Simulation summary

| Compound | System | Functional | Remark | QCC C_Q for Zn-67 [MHz] |
|---|---|---|---|---|
| low-density amorphous InGaZnO$_4$ (5.24 g/cm³) | Zn atom (bonded to 3 O; 2.89 Å from the defect) at interstitial H (charge +1; as a hydroxyl; nearest metals Zn at 2.6 Å, In at 2.6 Å, In at 2.7 Å, Zn at 2.9 Å and Zn at 3.1 Å) | HSE06 on r2SCAN geometries | such values missed their lab check; a learned potential made the glass | 51.1 |